Computed values

Crystal  Space group  System  Functional  Remark  Result
diamond-cubic germanium  Fd3̄m  O at an interstitial site complexed with a Bi substitutional (Oᵢ–Bi_Ge), total magnetic moment 1 μB for q = 0 and 0 μB for q = -1  HSE06  one charge is never the lowest (negative U); the pair isn't bound at some charges  generalized coordinate change ΔQ, charge states 0/-1 4.55 amu^½ Å; maximum atomic displacement between charge states 0 and -1 0.41 Å
reaction NiCp2* → Ni(Cp)* + (Cp)* on Ni/Si-terminated NiSi(111) precovered with 5.2 Cl per nm²  -  slab area 1.54 × 10⁻¹⁴ cm² per cell  harmonic transition-state theory on r2SCAN+rVV10//rev-vdW-DF2  the same calculation in rev-vdW-DF2 missed its lab check on clean surfaces' barriers; the layer rearranges into a higher form than its reference, and a lower one may exist; the search may have missed a lower arrangement of the layer; any barrier to entering the layer is left out; DFT didn't follow the whole path; may be too fast, as any rise to the separated fragments isn't counted  log10 of the reactive sticking coefficient at 300 °C, neglecting site blocking by the layer -11.9
polar orthorhombic (Pca21) Hf0.5Zr0.5O2 with Ba on 3.12% of the cation sites and W on 3.12% of the cation sites  -  stress-free, one quasi-random Hf15Zr15BaWO64 cell, uniform polarization reversal through the tetragonal structure  PBEsol  not checked against measurements; the tetragonal structure is no minimum here, so the path may pass by others  ΔEsw (switching barrier) 45.6 meV per formula unit; ΔE(reversed − initial), same dopant site occupancy -9.1 meV per formula unit; switched charge density along c divided by two (Ps) 52.7 μC/cm2
clean InP(110)  -  reaction Sb(CH3)3(g) → Sb(CH3)2* + CH3* (dissociative adsorption; Sb(CH3)2 goes to the P atom and CH3 to the In atom) at two top atoms that face each other across a trough (bare In and bare P), 1.47 nm² cell  HSE06-D3(BJ)//r2SCAN+rVV10  not checked against measurements  adsorption energy prior to reaction (negative values indicate binding) -1.36 eV; energy of reaction from isolated reactants to product -0.92 eV
zirconium mononitride  Fm3̄m  (110) biaxial tension, equal in-plane strains, zero out-of-plane normal stress  r²SCAN  past the first instability in r2SCAN  elastic strain energy per atom under a biaxial strain of 10% 317.0 meV/atom; elastic strain energy per atom under a biaxial strain of 12% 439.8 meV/atom; elastic strain energy per atom under a biaxial strain of 14% 576.3 meV/atom; elastic strain energy per atom under a biaxial strain of 16% 723.9 meV/atom; elastic strain energy per atom under a biaxial strain of 18% 880.5 meV/atom; elastic strain energy per atom under a biaxial strain of 20% 1044.0 meV/atom
reaction RuCp2* → Ru(Cp)* + (Cp)* on Al-terminated RuAl(100) precovered with 22.3 Ru per nm²  -  slab area 1.61 × 10⁻¹⁴ cm² per cell  optB88-vdW//rev-vdW-DF2  the same calculation in rev-vdW-DF2 missed its lab check on clean surfaces' barriers; the program warned about an electronic state; the search may have missed a lower arrangement of the layer  transition-state level on the energy profile, with the gas-phase reactant as zero -5.56 eV
ruthenium metal  P6₃/mmc  Cu-Cl complex (substitutional Cu and off-center substitutional Cl on two Ru sites), periodic simulation cell of 96 sites  r²SCAN  this method missed its lab check on indium's pairs in Cu and Ag; may include binding to the vacancy beside Cl  binding energy of the lowest-energy configuration found (positive = attractive) 0.395 eV
amorphous In-Ga-Zn oxide (In:Ga:Zn = 3:2:1)  -  O atom (bonded to 3 In and 1 Zn; 2.69 Å from the defect) at interstitial H (charge +1; as a hydroxyl; nearest metals In at 2.6 Å, In at 2.6 Å, Ga at 2.6 Å, Ga at 2.7 Å and In at 3.0 Å)  r²SCAN  such values missed their lab check; a learned potential made the glass; the sign means little, as η is near 1  ¹⁷O quadrupole coupling constant (C_Q) -3.02 MHz; quadrupolar asymmetry parameter ηQ 0.95